Computed values

Task: estimate the r2SCAN+rVV10 result for Sn₃ZrS₃Se₅ [P3m1, #156].
Answer: theoretical min. direct gap 1.285 eV